Crystal, Space group, System, Method, Remark, Result
Sn₂S₃, -, "neutral sulfur vacancy (V_{S}) (4-fold site) in a sheet, 30-atom cell", HSE06, -, thickness t measured between outermost atomic centres 3.811 Å; mean outward displacement of first-shell atoms from the defect site -0.137 Å; largest host-atom relaxation distance 0.345 Å
Y₂Se₂Te, Immm, -, PBEsol, without LO-TO splitting, top zone-centre optical mode 198 1/cm
Ti₅C₄O, Immm, -, HSE06, -, calculated electronic band gap 0.00 eV
NbFe₄B₂, Cmmm, -, HSE06, -, electronic density of states near the Fermi level (within about 0.2 eV) 0.361 states/eV per atom
LiZnPO₄, I-4, "tin substitutional on phosphorus (Sn_{P}), 1 in 5", r2SCAN, -, substitution energy E_sub 7.41 eV
TaNb₇N₄, P3m1, "neutral nitrogen vacancy (V_{N}) (site 1 of 4), 48-atom cell, from the pure elements", r2SCAN, -, defect formation energy 3.26 eV
ScZn2Ga2, I4/mmm, "Tl substituting for Ga, 1 in 10", PBEsol, -, substitution energy E_sub 1.25 eV
Mg₃ZnO₄, C2/m, "neutral magnesium vacancy (V_{Mg}) (site 3 of 3), 32-atom cell, from the pure elements", WC, doubtful: it includes the strain energy of another functional's geometry, defect formation energy 8.42 eV
In₈P₂SnAs₅, P2, far pair, r2SCAN, doubtful: the reference from which the result counts may be unsound, E(pair) − E(isolated defects) 0.075 eV
Hf₂N, Pnnm, "(010) facet, 8.2 Å film", HSE06, doubtful: it includes the strain energy of another functional's geometry, surface energy σ 2.66 J/m2
SrCa₂Te₃, Immm, "(001) facet, 6.8 Å film", HSE06, -, ⟨dNN⟩ 3.184 Å; vertical distance between the film's topmost and bottommost nuclei 4.823 Å; minimum nearest-neighbour distance 3.107 Å
JBW zeolite SiO₂, -, "neutral silicon vacancy (V_{Si}) (site 1 of 2), 36-atom cell", rSCAN, -, total spin moment ms of the cell 4 μ_B; largest on-site spin moment 0.808 μ_B